Simulation summary

Crystal & Symmetry & Functional & C11 [GPa] & C12 [GPa] & C13 [GPa] & C22 [GPa] & C23 [GPa] & C33 [GPa] \\
\hline
Tl2Mn(SO4)2·6H2O & P21/c & r2SCAN+U+rVV10 & 39.1 & 24.2 & 27.1 & 51.1 & 18.4 & 49.0 \\